Calculated properties

Calculations on KSrSb in P4/nmm with LAK yield a formation energy per atom of -0.8 eV/atom.